We ran rev-vdW-DF2 on the band of the Ir-O stretch of O bonded to C and Ir (one mode per cell) at the reacting site before the step OMe* + H* → MeOH (earlier: MeOH dissociates at a bond to H) on bare iridium (111) substrate (cell covering 1.0 square nanometres) and found that its mean length of the stretching bonds is 1.978 Å. We ran rev-vdW-DF2 on the transition state for F diffusion into Co/Si-terminated CoSi2(110) (F overlayer of 4.9 nm⁻² (4/cell), least-bound adatom between its lowest-energy sites at depth ≤ 2.15 Å and at 2.15–4.3 Å, the rest remaining on the surface) and found that its largest displacement of a host atom (in the cell, from all its F atoms together) is 0.71 Å and its strain energy of the host lattice (in the cell, from all its F atoms together) is 3.12 eV. When an O atom (bonded to 1 In, 2 Ga and 1 Zn; 3.93 Å from the defect) at interstitial H (charge -1; as H on metal; nearest metals Ga at 1.6 Å, Zn at 1.8 Å, Ga at 3.1 Å, In at 3.2 Å and Ga at 3.3 Å) in amorphous In-Ga-Zn oxide (In:Ga:Zn = 1:3:2) is calculated with LAK on r²SCAN geometries (remark: such values missed their lab check; a learned potential made the glass; usually not the lowest form at this charge; the sign means little, as η is near 1), the quadrupole coupling C_Q of ¹⁷O is -3.04 MHz. When a freestanding 6-cation-layer (100) slab cleaved from bulk C2/m β-Ga2O3 (indexed with a 12.2 × 3.0 × 5.8 Å unit cell, 2×1 lateral cell, unpassivated faces, 1 Al at Ga sites per 35 Å² cell, dopants in the innermost layers) is calculated with r²SCAN+rVV10 (remark: not checked against measurements; the k-mesh can miss a band edge), the ionisation energy (face with the higher vacuum level) is 7.34 eV, the ionisation energy (face with the lower vacuum level) is 7.22 eV, the electron affinity (face with the higher vacuum level) is 4.44 eV, the electron affinity (face with the lower vacuum level) is 4.32 eV and the computed band gap (counting any surface states) is 2.90 eV. We ran r²SCAN ΔSCF on r²SCAN+rVV10 geometries on a surface In atom (bonded to 5 O, and to Cl of the adsorbate; 1.1 Å below the adsorbate-free surface's top heavy atom; one of 3 alike) beside reacted ZrCl4 (split into Cl3Zr (on In and O) and Cl (on In)) on clean (111) facet of bixbyite-structured In2O3 (surface coverage 0.56 nm⁻²) (remark: its lab check passed, but had no case like this; other products may be lower) and found that its core-level In 3d5/2 binding-energy shift (relative to the substrate's own line) is 0.47 eV, its initial-state part of the In 3d5/2 shift (relative to the substrate's own line) is 0.44 eV and its final-state (screening) part of the In 3d5/2 shift (relative to the substrate's own line) is 0.03 eV. When F out-diffusion at the Ru(0001) surface (the most weakly bound atom of an adsorbed layer of 5.2 F atoms/nm² (3 per cell), with the others left on the surface, from its most stable site 2.15 to 4.3 Å deep to that on the surface) is calculated with r²SCAN+rVV10 on rescaled rev-vdW-DF2 geometries (remark: not checked against measurements; metastable, as a structure with a displaced host atom lies lower; the saddle leads to a state with a displaced host atom; the saddle leads to a state with another adatom moved; not the effective barrier, as the route passes a lower minimum that would trap the atom), the energy of the saddle point relative to the starting site (without zero-point energy) is 1.56 eV. We ran PBEsol ΔSCF on HSE06 geometries on a Si atom (bonded to 4 Si at 2.34 to 2.62 Å; 0.6 Å from the defect's centre; 4.2 Å into the Si from the interface) at a Si vacancy (charge 0; 4.6 Å into the Si from the interface) in a stack of HfO2-on-silicon system with (001) substrate orientation (remark: atoms' shifts narrowly missed their lab check; one small model of the interface; atoms move off their sites; the defect has rebonded away from its first site; the frozen core made Si's shifts 12% too large in test molecules) and found that its core-level Si 2p binding-energy shift (relative to the mean line inside the Si without the defect) is 0.34 eV, its initial-state part of the Si 2p shift (relative to the mean line inside the Si without the defect) is 0.53 eV and its final-state (screening) part of the Si 2p shift (relative to the mean line inside the Si without the defect) is -0.19 eV. When SiH3 adsorbed on Si-terminated IrSi(011) (axes b < a < c) precovered with 2.5 CH2CHCH2 per nm² (1.57 nm² of surface per periodic cell) is calculated with RPBE//rev-vdW-DF2 (remark: the same calculation in rev-vdW-DF2 missed its lab check on clean surfaces), the formation energy (against SiH4(g) and H2(g)) is -0.76 eV. When an O atom (bonded to 1 Ga and 3 Zn at 1.88 to 2.09 Å) in amorphous Ga-Zn oxide (Ga:Zn = 1:2) (defect-free, quenched sample 3) is calculated with r²SCAN with semicore states (remark: such values missed their lab check; a learned potential made the glass), the quadrupole coupling C_Q of ¹⁷O is -2.61 MHz. When an ordered monolayer of the aminosilane C10H17NSi (O-H* + R-SiMe2(NMe2) → O-SiMe2R* + HNMe2, R = phenyl) on m-HfO2(001) (hydroxylated, 7.6 bridging OH per nm²) (coverage 2.53 molecules nm⁻², 2 per surface cell) is calculated with rev-vdW-DF2 (remark: this kind of calculation missed its lab check; such tilts were far too large), the mean tilt of the tails from the surface normal is 43 degrees. When a single Bi adatom on the Al(110) surface is calculated with transition-state theory on PBEsol with r²SCAN+rVV10's prefactor (remark: the same calculation in r2SCAN+rVV10 missed its lab check on barriers), the rate per path of hopping in the second easiest direction (25 °C) is 0.049 s⁻¹, the rate per path of hopping in the second easiest direction (100 °C) is 22 s⁻¹, the rate per path of hopping in the second easiest direction (250 °C) is 23000 s⁻¹ and the rate per path of hopping in the second easiest direction (400 °C) is 1.1e+06 s⁻¹. We ran PBE0-D3(BJ)//ωB97X-D3(BJ) on the gas-phase protolysis Cu(dmap)2 + CH3CH(CH3)OH → Cu(CH3CH(CH3)O)(dmap) + Hdmap (Hdmap: 1-dimethylamino-2-propanol, dmap: 1-dimethylamino-2-propoxide) (remark: the same calculation in ωB97M-V missed its lab check on transition metals' reaction enthalpies) and found that its reaction enthalpy at 298 K is 80.8 kJ/mol. We ran r²SCAN-D4/SMD//B3LYP-D4 on the acidic hydrolysis of SiH3-OH at the Si-O bond by H3O⁺ in aqueous solution (3 additional explicit H₂O, etchant at 1 mol L⁻¹, associative reaction path) (remark: this method missed its lab check; probably too high, as the hydronium must stay beside the bond) and found that its Gibbs energy of the reactant complex relative to the separated reactants (25 °C) is 23.4 kJ/mol, its Gibbs energy of the intermediate relative to the separated reactants (adduct, 25 °C) is 47.8 kJ/mol and its Gibbs energy of the product complex relative to the separated reactants (25 °C) is 23.9 kJ/mol. We ran PBEsol on r²SCAN geometries on one impact of a neutral 50 eV Ar atom on clean MgO(100) (incident along the normal, aimed at a point 0.1 Å from the middle of the widest gap between the top atoms, on a line that passes 1.40 Å from O at the top and 1.45 Å from Mg at the top, slab at 0 K, at the moment of the greatest force on the projectile) (remark: not checked against measurements; one trajectory, not a mean) and found that its potential energy (relative to the slab at rest and the projectile far away) is 17.95 eV. We ran r²SCAN with semicore states on an O atom (bonded to 1 Ga and 3 Zn at 1.88 to 2.03 Å) in gallium zinc oxide (amorphous, 2 Ga per 1 Zn) (pristine structure from quench run 4) (remark: such values missed their lab check; a learned potential made the glass) and found that its quadrupole coupling C_Q of ¹⁷O is 3.35 MHz. We ran scalar-relativistic CCSD(T) on an isolated pair of neutral Si and Fe atoms (lowest electronic state found, head-on collision, by centre-of-mass energy) (remark: not checked against measurements) and found that its distance of closest approach (at 3000 eV) is 0.2974 Å. We ran HSE06 ΔSCF on r²SCAN+rVV10 geometries on a Ti atom (in Cl2HOTi; bonded to O and 2 Cl, and to 2 O of the surface) of the adsorbed product of the step O-TiCl3* + H2O → O-TiCl2(OH)* + HCl (earlier: TiCl4 binds at O-H and loses Cl as HCl) on amorphous InGaZnO4 bearing 6.9 OH groups per square nanometer (surface coverage 0.86 nm⁻²) (remark: not checked against measurements; one small patch, and a learned potential made the glass; the surface is metastable, as it has a lower form; the product may have lower forms; less sure, as electrons probably drifted into a level that the hole pulls down; less sure for a transition metal in a compound) and found that its core-level Ti 2p3/2 binding-energy shift (relative to Ti bonded to 4 Cl in gaseous TiCl4) is -2.01 eV. When adsorbed SiHCl2 on tetragonal WSi2(112) (Si termination, 6.4 Br/nm² preadsorbed) (1.24 nm² of surface per periodic cell) is calculated with RPBE//rev-vdW-DF2 (remark: the same calculation in rev-vdW-DF2 missed its lab check on clean surfaces; the surface itself rearranges; the layer rearranges into a higher form than its reference, and a lower one may exist; the layer has a lower arrangement that the search missed), the formation energy (against HCl(g), SiH4(g) and H2(g)) is -0.05 eV. When an O atom (bonded to 4 In at 2.09 to 2.34 Å) in indium gallium oxide (amorphous, 3 In per 1 Ga) (pristine structure from quench run 6) is calculated with LAK on r²SCAN geometries (remark: such values missed their lab check; a learned potential made the glass), the quadrupole coupling C_Q of ¹⁷O is 2.47 MHz. We ran HSE06 ΔSCF on r²SCAN+rVV10 geometries on a C atom (in C6H16NSi; bonded to H, 2 C and N; one of 2 alike) of reacted SiH3(NiPr2) (split into C6H16NSi (on Ga and N) and H (on Ga)) on clean GaN(10-10) surface (surface coverage 1.01 nm⁻²) (remark: not checked against measurements; other products may be lower) and found that its core-level C 1s binding-energy shift (relative to C bonded to H, N and 2 C in gaseous SiH3(NiPr2)) is 0.06 eV. We ran LC-ωPBE-D3(BJ)/SMD//B3LYP-D4 with no outer waters on the aqueous conversion of [Ni(HO2)(H2O2)(O2)(H2O)3] (octahedral, quartet, ligand bound by 2 O and 1 OH, protonated at O ×2 and coordinated O) to [Ni(HO2)(H2O2)(O2)(H2O)2] (octahedral, doublet, ligand bound by 3 O and 1 OH, protonated at O ×2 and coordinated O) (balanced by liquid water; ligand, in any protonation state: peroxide) (remark: not checked against measurements; a ligand is largely a radical, so the oxidation state is only formal) and found that its standard Gibbs energy change at 25 °C is 16.1 kJ/mol. We ran r2SCAN meta-GGA on a •N≡Si2Ga dangling bond with an added H, near the interface of Si3N4 on polar-face GaN (depth 1.3 Å in a-Si3N4 from interface 1 with the Ga face (0001) of GaN) (remark: one site in one model; a lower structure may be missing; a form with H as a separate proton is probably lower; not checked against measurements) and found that its binding energy (positive if bound) relative to a free H atom (Fermi level at the VBM of GaN) is 4.09 eV. We ran r²SCAN-D4/SMD//B3LYP-D4 on the oxidation of the Si–Ge bond in the SiGe cluster model Si(GeH3)(OH)2-GeH3 by H2O2 in aqueous solution (4 additional explicit water molecules, 1 M etchant, stepwise oxidation) (remark: this method missed its lab check; ωB97M-V's barriers for Ge and SiGe are far above those from measured etch rates) and found that its Gibbs energy barrier at 25 °C (largest rise from the reactants or any minimum reached first) is 52.3 kJ/mol and its log10 of the Eyring rate per bond in s⁻¹ (25 °C, 1 mol/L of etchant) is 3.6. When the reaction Mo(C6H6)(CO)3* → Mo(cyclo[CCHCHCHCHCH])(CO)3* + H* on Mo(110) precovered with 11.4 O per nm² (1.75 nm² of surface per periodic cell) is calculated with optB88-vdW//rev-vdW-DF2 (remark: the same calculation in rev-vdW-DF2 missed its lab check on clean surfaces' barriers; the layer has a lower arrangement that the search missed; the layer rearranges into a higher form than its reference, and a lower one may exist; any barrier to entering the layer is left out), the energy of the transition state relative to the gas-phase reactant is 0.13 eV. When the removal of one surface atom as H2O(g) on TiO2-terminated tetragonal SrTiO3 (001), originally clean, after adsorbing 9.9 HF per square nanometre (simulation cell with a 1.21 nm² cross-section parallel to the surface) is calculated with RPBE//r²SCAN+rVV10 (remark: not checked against measurements; a rebuilt layer, which a real surface needn't reach; an upper bound), the removal energy (at the easiest site found, with any ligands taken from the surface) is 0.10 eV. When Si2Cl6* on Si-terminated tetragonal MoSi2(112) precovered with 16.9 Si*/nm² (1.24 nm² of surface per periodic cell) is calculated with optB88-vdW//rev-vdW-DF2 (remark: the same calculation in rev-vdW-DF2 missed its lab check on clean surfaces; the surface itself rearranges; the layer rearranges into a lower form than its reference; the layer has a lower arrangement that the search missed), the adsorption energy (negative if bound) is -0.82 eV and the change in adsorption energy from the clean surface (positive if weaker) is -0.08 eV. When a bilayer of GaSe-type Ga2SSe (S-Ga-Ga-Se from the bottom) on HfS2 with its upper layer shifted 5/12 of the cell's long diagonal from AbC CbbC stacking (planes lettered upward from the bottom, anions in caps, common lattice by strain, AbC AccA at slide fraction 1/3) is calculated with r²SCAN+rVV10 (remark: not checked against measurements), the energy relative to AbC AccA stacking is 8.91 meV per unit cell, the interlayer spacing between the facing atomic planes is 3.167 Å and the electrostatic potential step (vacuum above minus below) is 232.6 mV. When H4SiO4 binding to [Zr(H3SiO4)(OH)(H2O)6]²⁺ in water (giving [Zr(H3SiO4)2(H2O)6]²⁺ + H2O) (ligand, in any protonation state: silicate) is calculated with LC-ωPBE-D3(BJ)/SMD//B3LYP-D4 with no outer waters (remark: not checked against measurements, and ωB97M-V/SMD's mean absolute error on binding constants is 9.3 log units), the log10 of the equilibrium constant at 25 °C is 3.8. When the reaction Al(CH3)3(g) → Al(CH3)2* + CH3* (dissociative adsorption) at the two atoms of one dimer (bare Ge and bare Ge) on otherwise H-covered Ge(001)-2×1 (2.56 nm² cell) is calculated with RPBE//r²SCAN+rVV10 (remark: not checked against measurements), the adsorption energy before reaction (negative if bound) is 0.08 eV and the reaction energy (from the separated reactants to the product) is -0.94 eV. When Ga on the As site paired with a C atom occupying an As lattice site (Ga_As–C_As) in GaAs (charge 0, spin 1/2, about Cs symmetry, nucleus: Ga with 4 As at 2.45 to 2.48 Å, 6.04 Å from the atom with the most spin, mean of 2 alike) is calculated with PBEsol on HSE06 geometries (remark: probably depends on the cell's size; the isotropic part lacks core polarization), the isotropic ⁶⁹Ga hyperfine coupling a is 17.0 MHz and the axial ⁶⁹Ga hyperfine coupling b (A∥ = a + 2b) is 4.02 MHz. When 4H-SiC(11-20), clean before adsorbing 14.9 S nm⁻² (simulation cell with a 1.07 nm² cross-section parallel to the surface) is calculated with r²SCAN+rVV10 (remark: a rebuilt layer, which a real surface needn't reach), the mean Bader charge (added S bonded to 1 C and 1 Si) is -0.51 e, the mean S-Si bond length (added S bonded to 1 C and 1 Si) is 2.172 Å and the mean S-C bond length (added S bonded to 1 C and 1 Si) is 1.771 Å. We ran rev-vdW-DF2 on the reaction Hf(CH3O)(MeCp)2(NH3)* → Hf(CH3O)(MeCp)2(NH2)* + H* on Hf/N-terminated HfN(100) and found that its N-H distance in the transition state (breaking bond) is 1.33 Å, its magnitude of the transition state's imaginary frequency (rigid slab) is 1324 cm-1, its net Bader charge on the adsorbate in the transition state is -0.44 e and its zero-point correction to the forward barrier is -0.12 eV.